When Ru_i in silicon (charge +1, spin 1/2, about D2d symmetry, nucleus: Ru with 10 Si at 2.44 to 2.77 Å, part of the defect and with the most spin) is calculated with DD-PBE0 on HSE06 geometries (remark: not checked against measurements), the e²Qq/h for ¹⁰¹Ru is -67.3 MHz. When Ru_Hf in baddeleyite-type hafnia (charge +1, spin 3/2, about C1 symmetry, nucleus: Ru with 6 O at 1.87 to 2.06 Å, part of the defect and with the most spin) is calculated with DD-PBE0 on HSE06 geometries (remark: not checked against measurements), the e²Qq/h for ¹⁰¹Ru is 57.7 MHz.